{"compound": "C₈H₇BrO₃", "space_group": "C2/c", "method": "r2SCAN+rVV10", "electron effective mass [electron masses]": 11.00}
{"compound": "CoH₄C₆O₃", "space_group": "P1̄", "method": "r2SCAN+rVV10", "electron effective mass [electron masses]": 10.00}
{"compound": "Rb₂CaSe₂ (rubidium calcium selenide)", "space_group": "Ibam", "method": "r2SCAN+rVV10", "electron effective mass [electron masses]": 0.34}
{"compound": "BaPt₂S₃ (barium platinum sulfide)", "space_group": "P4₁2₁2", "method": "r2SCAN", "electron effective mass [electron masses]": 0.99}
{"compound": "Fr₂AgNiF₆ (francium silver nickel fluoride)", "space_group": "I4/mmm", "method": "r2SCAN+U", "electron effective mass [electron masses]": 1.30}
{"compound": "Tb(SeO₃)Cl", "space_group": "Pnma", "method": "r2SCAN", "electron effective mass [electron masses]": 3.80}
{"compound": "Cs₅S₃ (cesium sulfide)", "space_group": "I4/m", "method": "r2SCAN+rVV10", "electron effective mass [electron masses]": 1.10}
{"compound": "Na₃PdRh₃S₈ (sodium palladium rhodium sulfide)", "space_group": "R3̄m", "method": "r2SCAN", "electron effective mass [electron masses]": 0.53}
{"compound": "Rb₂Be₃Se₄ (rubidium beryllium selenide)", "space_group": "Ibam", "method": "r2SCAN", "electron effective mass [electron masses]": 0.47}
{"compound": "CdSc₂Se₄ (cadmium scandium selenide)", "space_group": "Fd3̄m", "method": "r2SCAN+rVV10", "electron effective mass [electron masses]": 0.26}
{"compound": "Yb₃O₄Br", "space_group": "Cmcm", "method": "r2SCAN", "electron effective mass [electron masses]": 13.00}
{"compound": "BaLaCuCoO₅", "space_group": "P4mm", "method": "r2SCAN+U", "electron effective mass [electron masses]": 0.99}
{"compound": "ZnPdP2O7", "space_group": "Imma", "method": "r2SCAN", "electron effective mass [electron masses]": 2.20}
{"compound": "Na₂RhF₅ (sodium rhodium fluoride)", "space_group": "Cmcm", "method": "r2SCAN", "electron effective mass [electron masses]": 0.79}
{"compound": "ordered LiGaTe₁.₅Se₀.₅", "space_group": "C2", "method": "r2SCAN+rVV10", "electron effective mass [electron masses]": 0.56}
{"compound": "CuPdO2", "space_group": "Pmna", "method": "r2SCAN", "electron effective mass [electron masses]": 2.20}
{"compound": "SmPS", "space_group": "Pnma", "method": "r2SCAN", "electron effective mass [electron masses]": 0.33}
{"compound": "Cu₂O(SO₄)", "space_group": "C2/m", "method": "r2SCAN", "electron effective mass [electron masses]": 13.00}
{"compound": "GaAlTe3", "space_group": "Cc", "method": "r2SCAN+rVV10", "electron effective mass [electron masses]": 0.25}
{"compound": "SmPSe₄", "space_group": "P1̄", "method": "r2SCAN+rVV10", "electron effective mass [electron masses]": 0.83}
{"compound": "AcSnRuO₆ (actinium tin ruthenium oxide)", "space_group": "P3̄1c", "method": "r2SCAN", "electron effective mass [electron masses]": 3.70}
{"compound": "C₁₀H₁₂CuN₂O₈S₂", "space_group": "P2₁/c", "method": "r2SCAN+rVV10", "electron effective mass [electron masses]": 24.00}
{"compound": "Ag2MgF4", "space_group": "Cmmm", "method": "r2SCAN", "electron effective mass [electron masses]": 0.56}
{"compound": "RbCuUS₄ (rubidium copper uranium sulfide)", "space_group": "P1̄", "method": "r2SCAN", "electron effective mass [electron masses]": 7.80}
{"compound": "RbMoCl₆ (rubidium molybdenum chloride)", "space_group": "Cm", "method": "r2SCAN+U+rVV10", "electron effective mass [electron masses]": 2.90}
{"compound": "FeGaCl₅ (iron gallium chloride)", "space_group": "C2/c", "method": "r2SCAN+U+rVV10", "electron effective mass [electron masses]": 9.60}
{"compound": "Cs₃K₂CuSb₂ (cesium potassium copper antimonide)", "space_group": "R3̄m", "method": "r2SCAN+rVV10", "electron effective mass [electron masses]": 0.41}
{"compound": "KAlGeO₄", "space_group": "P6₃", "method": "r2SCAN", "electron effective mass [electron masses]": 0.48}
{"compound": "NaCu2SbCl6", "space_group": "R-3", "method": "r2SCAN+rVV10", "electron effective mass [electron masses]": 0.88}
{"compound": "BaNi₂F₈ (barium nickel fluoride)", "space_group": "C2", "method": "r2SCAN+U", "electron effective mass [electron masses]": 3.90}
{"compound": "C₂₀H₂₀N₆O₈Zn", "space_group": "P1̄", "method": "r2SCAN+rVV10", "electron effective mass [electron masses]": 8.00}
{"compound": "C18H16Cl2N2O2", "space_group": "P-1", "method": "r2SCAN+rVV10", "electron effective mass [electron masses]": 2.90}